First-principles data

Task: estimate the PBEsol result for a freestanding (0001) thin film (t = 0.79 nm) of cobalt (P63/mmc) (4 atomic layers thick, top surface covered by an ordered chlorine overlayer at 9.6 atoms nm⁻²).
Answer: relaxed interlayer distance between layers 1 and 2 from the top 1.929 angstrom, relaxed interlayer distance between layers 2 and 3 from the top 2.023 angstrom and relaxed interlayer distance between layers 3 and 4 from the top 1.921 angstrom

Q: What does r2SCAN give for a freestanding (110) thin film (t = 1.44 nm) of ruthenium monosilicide (Pm-3m) (7-layer slab)?
A: The relaxed interlayer distance between layers 1 and 2 from the top is 2.046 angstrom, the relaxed interlayer distance between layers 2 and 3 from the top is 2.058 angstrom and the relaxed interlayer distance between layers 3 and 4 from the top is 2.054 angstrom.

Q: What does r2SCAN give for a freestanding (100) thin film (t = 0.92 nm) of trimolybdenum silicide (Pm-3n) (7 atomic planes, Mo/Si termination top and bottom)?
A: The relaxed interlayer distance between layers 1 and 2 from the top is 0.887 angstrom, the relaxed interlayer distance between layers 2 and 3 from the top is 1.432 angstrom and the relaxed interlayer distance between layers 3 and 4 from the top is 1.188 angstrom.

Q: What does r2SCAN give for a free-standing 0.68 nm thick (111) film of ScAl (Pm-3m) (7 atomic layers, both faces Al-terminated)?
A: The relaxed interlayer distance between layers 1 and 2 from the top is 0.751 angstrom, the relaxed interlayer distance between layers 2 and 3 from the top is 0.944 angstrom and the relaxed interlayer distance between layers 3 and 4 from the top is 1.104 angstrom.

Q: What does r2SCAN give for a freestanding (10-11) thin film (t = 0.43 nm) of niobium disilicide (P6222) (11 atomic planes thick, silicon outermost on each side, initially 0.67 Å from the silicon plane beneath) (remark: the relaxation wasn't fully converged; magnetic here, unlike the bulk, perhaps spuriously)?
A: The relaxed interlayer distance between layers 1 and 2 from the top is 0.285 angstrom, the relaxed interlayer distance between layers 2 and 3 from the top is 0.434 angstrom and the relaxed interlayer distance between layers 3 and 4 from the top is 0.636 angstrom.

Q: What does r2SCAN give for a freestanding (010) thin film (t = 0.62 nm) of titanium disilicide (Fddd) (9-atomic-layer slab, a shortest and c longest, Si termination on both sides, each cut 0.72 Å above the next Ti plane, ordered H overlayer adsorbed on the top side at a coverage of 4.9 atoms nm⁻²)?
A: The relaxed interlayer distance between layers 1 and 2 from the top is 0.726 angstrom, the relaxed interlayer distance between layers 2 and 3 from the top is 0.692 angstrom and the relaxed interlayer distance between layers 3 and 4 from the top is 0.513 angstrom.

Task: estimate the r2SCAN result for a freestanding (100) thin film (t = 1.1 nm) of cobalt monosilicide (P213) (20-atomic-layer slab, both surfaces Co/Si-terminated and cut 0.87 Å above the next Co/Si layer, ordered N adlayer on the top surface at 5.2 atoms/nm²) (remark: magnetic here, unlike the bulk, perhaps spuriously; the adsorbed layer is unstable against desorbing as molecules).
Answer: signed vertical separation of layers 1 and 2 from the top after relaxation (negative: layers swapped) -0.024 angstrom, relaxed interlayer distance between layers 2 and 3 from the top 0.449 angstrom and relaxed interlayer distance between layers 3 and 4 from the top 0.469 angstrom